{"formula": "uncovered Mo(110) compared with OH/NH-terminated β-Si3N4(0001) (6.0 and 6.0 per nm² respectively)", "case": "initial uptake of MoCl5 after the inhibitor pyridine (100 Pa; a full layer wherever it stays), precursor pressure at the surface 10 Pa", "xc": "transition-state theory on r2SCAN+rVV10 (no better than guessing on published processes)", "remark": "this method missed its lab check on sticking probabilities; first steps on ideal surfaces, not a film's selectivity; the limits are for a further step that takes 1 s or no time; the slab has a lower form; this approach missed its lab check on selectivity; uptake on Mo(110) may be too high; uptake on hydroxylated Si3N4 may be too high", "lower limit of log10 of the uptake rate on Mo(110) over that on hydroxylated Si3N4 at 250 °C": 0.0, "lower limit of log10 of the uptake rate on Mo(110) over that on hydroxylated Si3N4 at 550 °C": 0.0, "upper-bound estimate of the decadic logarithm of the uptake-rate ratio of Mo(110) to hydroxylated Si3N4 at 250 °C": 4.8, "upper-bound estimate of the decadic logarithm of the uptake-rate ratio of Mo(110) to hydroxylated Si3N4 at 550 °C": 4.7}